| compound | system | method | remark | principal ⁶⁹Ga hyperfine value (smallest in size) [MHz] | principal ⁶⁹Ga hyperfine value (middle in size) [MHz] | principal ⁶⁹Ga hyperfine value (largest in size) [MHz] |
|---|---|---|---|---|---|---|
| β-Ga2O3 | Mo_Ga center, charge 0, spin 3/2, on the Ga site with 6 O at a mean 2.00 Å, about Cs symmetry, nucleus: Ga with 6 O at 1.93 to 2.08 Å, 3.09 Å from the atom with the most spin, mean of 2 alike | hybrid DFT (HSE06) | the isotropic part lacks core polarization | 47.3 | 47.5 | 50.0 |
| wurtzite GaN | As_N-As_N pair, charge +1, spin 1/2, about Cs symmetry, nucleus: Ga with 2 N at 1.87 Å and 2 As at 2.29 Å, 2.29 Å from the atom with the most spin | hybrid DFT (HSE06) | the isotropic part lacks core polarization | 9.33 | -74.8 | -78.6 |